DFT results

At the PBEsol level, TiTaWCo9 (P4mm) shows a density of electronic states g(E) within roughly 0.4 eV on either side of the Fermi level of 1.042 states/eV per atom. According to PBEsol, Fe9PtPd2 (Cmmm) has a density of electronic states g(E) within roughly 0.4 eV on either side of the Fermi level of 1.127 states/eV per atom, a near-EF spin polarization of -45.40 % and a largest local magnetic moment (spin contribution) of 2.636 μ_B. At the rev-vdW-DF2 level, MoSTe (P3m1) (+1.5% biaxial strain parallel to (0001), zero out-of-plane strain) shows a density of electronic states g(E) within roughly 0.4 eV on either side of the Fermi level of 0.128 states/eV per atom. At the PBE level, NbMn2 (P63/mmc) shows a density of electronic states g(E) within roughly 0.4 eV on either side of the Fermi level of 1.469 states/eV per atom, a near-EF spin polarization of 0.53 % and a largest local magnetic moment (spin contribution) of 0.581 μ_B. At the PBEsol level, BaHfNi4Al6 (P6/mmm) (+2.4% biaxial strain parallel to (0001), zero out-of-plane strain) shows a density of electronic states g(E) within roughly 0.4 eV on either side of the Fermi level of 0.628 states/eV per atom, an elastic strain energy of 13.22 meV atom⁻¹ and a mean biaxial stress (tension positive) of 5.236 GPa. At the PBE level, ZrTaSi2 (Pmc2_1) shows a density of electronic states g(E) within roughly 0.4 eV on either side of the Fermi level of 0.439 states/eV per atom. According to r2SCAN, MoPt2Si3 (Pmc2_1) (+3% axial strain along [100] at fixed cross-section) has a density of electronic states g(E) within roughly 0.4 eV on either side of the Fermi level of 0.200 states/eV per atom, an elastic strain energy of 13.18 meV atom⁻¹ and a longitudinal stress in uniaxial tension (+) or compression (−) of 9.328 GPa. At the r2SCAN level, CsRbAg2F6 (P4/mmm) (P4/mmm ordering, 67% unlike pairs) (remark: doubtful: the cells may differ in a second way, such as a distortion that only some of them made, so their differences needn't come from the stated change) shows a density of electronic states g(E) within roughly 0.4 eV on either side of the Fermi level of 0.283 states/eV per atom and an energy difference ΔE with respect to the I422 ordered configuration of 0.131 meV atom⁻¹. At the r2SCAN level, ordered W0.375Mo0.625N (Cm) shows a density of electronic states g(E) within roughly 0.4 eV on either side of the Fermi level of 0.376 states/eV per atom. According to r2SCAN, HfZrTa3NbC6 (Cm) (+2.25% uniaxial strain along [001]) has a density of electronic states g(E) within roughly 0.4 eV on either side of the Fermi level of 0.290 states/eV per atom, an elastic strain energy of 8.709 meV atom⁻¹ and a longitudinal stress in uniaxial tension (+) or compression (−) of 10.61 GPa. According to PBEsol, HfZrGe2Se8 (C222) (at 4 GPa) has a density of electronic states g(E) within roughly 0.4 eV on either side of the Fermi level of 0.542 states/eV per atom. According to rev-vdW-DF2, FeCr2Te4 (Fd-3m) has a density of electronic states g(E) within roughly 0.4 eV on either side of the Fermi level of 0.654 states/eV per atom, a near-EF spin polarization of 69.48 % and a largest local magnetic moment (spin contribution) of 2.982 μ_B. According to PBEsol, RbAu4Al6 (P-6m2) has a density of electronic states g(E) within roughly 0.4 eV on either side of the Fermi level of 0.290 states/eV per atom. According to LDA, CuPb4Se4S4 (R3m) ((0001) biaxial strain, ε = +2.4%) has a density of electronic states g(E) within roughly 0.4 eV on either side of the Fermi level of 0.621 states/eV per atom. According to PBEsol, ordered Hf0.25Ti0.75Si2 (Amm2) has a density of electronic states g(E) within roughly 0.4 eV on either side of the Fermi level of 0.284 states/eV per atom. According to LAK, YMo6S8 (R-3) (remark: doubtful) has a density of electronic states g(E) within roughly 0.4 eV on either side of the Fermi level of 0.270 states/eV per atom. At the PBE level, Ag3CuIn8 (C222) (-4.5% biaxial strain parallel to (001), zero out-of-plane strain) (remark: doubtful) shows a density of electronic states g(E) within roughly 0.4 eV on either side of the Fermi level of 0.318 states/eV per atom and an elastic strain energy of 47.55 meV atom⁻¹. According to PBEsol, HfTiV2O8 (P2) (at 3 GPa) has a density of electronic states g(E) within roughly 0.4 eV on either side of the Fermi level of 0.384 states/eV per atom, a near-EF spin polarization of 92.79 % and a largest local magnetic moment (spin contribution) of 1.039 μ_B. At the SCAN level, ordered WGe0.25Si1.75 (Amm2) (at 4 GPa) shows a density of electronic states g(E) within roughly 0.4 eV on either side of the Fermi level of 0.097 states/eV per atom. According to PBE, HfTa5N6 (P-6m2) has a density of electronic states g(E) within roughly 0.4 eV on either side of the Fermi level of 0.202 states/eV per atom. At the PBE level, NiCu8Pt3 (I-4m2) (remark: doubtful) shows a density of electronic states g(E) within roughly 0.4 eV on either side of the Fermi level of 0.593 states/eV per atom. At the PBEsol level, Zr3Al3C5 (P6_3/mmc) (-4.5% biaxial strain parallel to (10-10), zero out-of-plane strain) shows a density of electronic states g(E) within roughly 0.4 eV on either side of the Fermi level of 0.094 states/eV per atom, an elastic strain energy of 86.09 meV atom⁻¹ and a mean biaxial stress (tension positive) of -27.72 GPa. According to PBEsol, Pt2Si (Pnma) has a density of electronic states g(E) within roughly 0.4 eV on either side of the Fermi level of 0.159 states/eV per atom. At the GFN1-xTB (tight binding) level, SiGe5C2 (P3m1) shows a density of electronic states g(E) within roughly 0.4 eV on either side of the Fermi level of 0.397 states/eV per atom.